Simulation summary

r2SCAN gives Zr on the Hf site paired with a native O interstitial in monoclinic HfO2 (charge state +2, C1 symmetry) an average distance between the defect O atom and 2 neighboring O atoms of 1.482 Å and a total spin magnetic moment of 0 Bohr magnetons.